Crystal, Case, Method, Remark, "Vacancy-mechanism activation energy referenced to Pd self-diffusion, ΔE_m − E_b with E_b positive for attraction [eV]"
substitutional bismuth on an palladium site in a-Pd80Si20, averaged over sites, PBEsol on r2SCAN geometries, the same calculation in r2SCAN missed its lab check; a learned potential made the glass; some hops differ from the host atom's; sites were chosen for an easy hop of the host's atom, -0.50